Simulation summary

Nb3SIBr3Cl3 in No. 156; r²SCAN+rVV10; E_form -1.3 eV/atom
Sc2BiSe in No. 160; r2SCAN; ωp 2.78 eV; rms Fermi velocity ⟨v_F²⟩^(1/2) 3.45 ×10⁵ m/s; figure of merit ρ0λ 22.3 ×10⁻¹⁶ Ω m²; lowest free-carrier plasma energy 1.76 eV; maximum plasma frequency 3.17 eV; figure of merit ρλ along the optimal transport axis 17.6 ×10⁻¹⁶ Ω m²
SrPdCuSbAs in No. 129; r2SCAN; DOS at the Fermi level (SOC included) 0.28 per eV per atom
Ti4NbMn in C2/m; r2SCAN; 11 component of the elastic stiffness tensor in Voigt notation 239 GPa; 12 component of the elastic stiffness tensor in Voigt notation 115 GPa; 13 component of the elastic stiffness tensor in Voigt notation 95.0 GPa; 22 component of the elastic stiffness tensor in Voigt notation 222 GPa; 23 component of the elastic stiffness tensor in Voigt notation 95.8 GPa; 33 component of the elastic stiffness tensor in Voigt notation 229 GPa
RbMo3Te3 in No. 176; r²SCAN+rVV10; 4p orbital population per Rb atom (occupied states) 6.0; Rb 4p-band center vs. EF (occupied states) -12.34 eV; 4d orbital population per Mo atom (occupied states) 5.2; Mo 4d-band center vs. EF (occupied states) -3.17 eV; 5s orbital population per Te atom (occupied states) 1.8; Te 5s-band center vs. EF (occupied states) -12.04 eV
TaNb12Sb3 in No. 47; r2SCAN; reflectance (λ = 450 nm) 56 %; reflectance (λ = 550 nm) 58 %; reflectance (λ = 633 nm) 59 %; reflectance (λ = 650 nm) 60 %
Rb3BiV2O8 in P-3m1; r²SCAN shifted to the HSE06 gap; static refractive index n(0) 1.95; high-frequency dielectric constant ε∞ 3.79; RI at 589 nm 2.01; zero-frequency electronic birefringence Δn(0) 0.025; birefringence (λ = 589 nm) 0.019; Abbe coefficient 21
Bi(TeO3)I in P21/c; r²SCAN+rVV10; mean net atomic charge of Bi from Bader analysis 1.92 e; mean net atomic charge of Te from Bader analysis 2.33 e; mean net atomic charge of I from Bader analysis -0.54 e; mean net atomic charge of O from Bader analysis -1.24 e
C14H42CdN4O16 in C2; r²SCAN+rVV10; 46 component of the elastic stiffness tensor in Voigt notation 0.8 GPa
CaRu2Ga2C in No. 123; r2SCAN (remark: metallic, and in good metals electrons carry most of the heat); Pugh's ductility index (B/G) 1.60; longitudinal wave velocity 6.27 km s⁻¹; transverse sound velocity 3.66 km s⁻¹; average speed of sound 4.06 km s⁻¹; Debye temperature 485 K; minimum phonon thermal conductivity 1.2 W/(m·K)
YZrAs in No. 139; r2SCAN; ρλ figure of merit along the worst transport axis 33.1 ×10⁻¹⁶ Ω m²; charge-current spin polarization Pj 8 %
SrNi2 in No. 12; r2SCAN; mean net atomic charge of Sr from Bader analysis 1.26 e; mean net atomic charge of Ni from Bader analysis -0.63 e